crystal; system; method; remark; Mo–C separation at the saddle point for the bond that breaks [angstrom]; lower bound for the imaginary normal-mode frequency of the first-order saddle point [cm⁻¹]
bare Pt(111) slab; reaction Mo(cht)(CO)3 → Mo(cht)(CO)2* + CO* (Mo(cht)(CO)3 = tricarbonyl(cycloheptatriene)molybdenum), 1.07 nm² cell; r2SCAN+rVV10; its electronic state is in doubt; 2.85; 158
pristine C54-TiSi2(001); reaction Mo(cht)(CO)3 → Mo(cht)(CO)2* + CO* (Mo(cht)(CO)3 = tricarbonyl(cycloheptatriene)molybdenum), 1.57 nm² cell; r2SCAN+rVV10; "a structure isn't fully relaxed; other bonds change too; the slab has a lower form"; 2.23; 324